Calculated properties

Crystal & Space group & Method & 230 nm birefringence & Refractive index n (λ = 230 nm) & Calculated optical absorption edge minus bandgap [eV] \\
\hline
Ba2TiSnO6 & Amm2 & an independent-particle absorption spectrum (r²SCAN, shifted to G0W0's gap) & 0.157 & 2.71 & 0.53 \\